crystal & symmetry & case & functional & calculated band gap [eV] \\
\hline
AlB2 & P6/mmm & (11-20) surface plane, t_film = 9.0 Å & DFT-HSE06 & 0.00 \\